Calculated properties

crystal  symmetry  case  theory  remark  result
the fourth transition state in the aqueous cleavage of the Si-O bond of Si(OH)3-OGe(OH)3 (a cluster model of SiGe's oxide) by water  -  3 further explicit waters, in pure water, associative path; at this point: Si-O breaks  B3LYP-D4/C-PCM  -  Si-O distance (bond to the leaving group) 2.314 Å; magnitude of the imaginary frequency 135 cm-1
otherwise clean Si(001)-2×1 with one C atom occupying the closest equivalent top site that is not bonded to the site  -  reaction SiH2* → SiH* + H* (decomposition of an adsorbed fragment; the group's H moves to a surface Si atom that is bonded to its site) bridging neighbouring atoms of two dimers in one row (Si and Si), 2.36 nm² surface cell  transition-state theory on HSE06-D3(BJ)//r2SCAN+rVV10  r2SCAN+rVV10 missed its lab check on barriers; a state with two lone dangling bonds may have a lower, spin-polarized form  log10 of the rate constant of crossing the barrier in s⁻¹ (400 °C) 6.0; log10 of the rate constant of crossing the barrier in s⁻¹ (600 °C) 7.6; log10 of the rate constant of crossing the barrier in s⁻¹ (800 °C) 8.6; log10 of the rate constant of crossing the barrier in s⁻¹ (1000 °C) 9.3
gas-phase dissociative ionization e⁻ + Si(vinyl)F3 → Si(vinyl)F2 + F⁺ + 2 e⁻  -  -  CCSD(T)//ωB97X-D3(BJ)  not checked against measurements  thermochemical threshold energy at 0 K 24.41 eV
Al  Fm-3m, No. 225  migration of a substitutional Fe impurity atom into a neighboring V_Al, jump vector (0, 0.5, 0.5) in fractional coordinates, jump length 2.83 Å  RPBE  not checked against measurements  energy barrier 1.11 eV
amorphous In-Ga-Zn-O (In:Ga:Zn = 3:1:1)  -  In atom (bonded to 5 O; 2.54 Å from the defect) at an O vacancy (charge +2; the missing O was bonded to 3 In and 1 Ga; nearest metals Ga at 2.1 Å, In at 2.5 Å, In at 2.5 Å, In at 2.7 Å and In at 3.3 Å)  r2SCAN  such values missed their lab check, which had only other elements; a learned potential made the glass  quadrupole coupling C_Q of ¹¹⁵In -358 MHz; field-gradient asymmetry η 0.41
polar Pca2₁ Hf0.5Zr0.5O2 with cation-site fractions of 9.38% Ga and 9.38% V  -  stress-free, one Hf13Zr13Ga3V3O64 SQS, monodomain, 1 = long axis, 3 = polarization direction with fluorite as the nonpolar reference  r2SCAN+rVV10  not checked against measurements  piezoelectric constant e33 -1.44 C/m²; piezoelectric constant e31 -3.33 C/m²; piezoelectric constant e32 -1.97 C/m²; piezoelectric constant e15 -0.69 C/m²; piezoelectric constant e24 0.66 C/m²
atomic Cl adsorbed on Al-terminated θ-CuAl2(001) precovered with 8.2 Cl per nm²  -  surface cell area 1.46 nm²  optB88-vdW//rev-vdW-DF2  the same calculation in rev-vdW-DF2 missed its lab check on clean surfaces; the surface itself rearranges  adsorption energy (negative if bound) -3.45 eV; change in adsorption energy from the clean surface (positive if weaker) 0.48 eV
clean TiSi2(001) with the C54 structure  -  reaction Ru(tmm)(CO)3 → Ru(tmm)(CO)2* + CO* (Ru(tmm)(CO)3 = tricarbonyl(trimethylenemethane)ruthenium) at a full inhibitor layer of butylphosphonic acid (bound by BuPO3H2 → PC4H10O3* + H*; 3.8 per nm²), less one molecule per cell,, 1.57 nm² supercell  rev-vdW-DF2//r2SCAN+rVV10  not checked against measurements; a surface atom is drawn up, over an unknown barrier; from a constrained structure, not a true saddle; the slab has a lower form  transition-state energy (relative to the separated reactants) 1.22 eV; activation barrier (from the adsorbed state) 1.87 eV; shift of the transition-state energy by the inhibitor (inhibited less uninhibited surface, each at its best site) 3.48 eV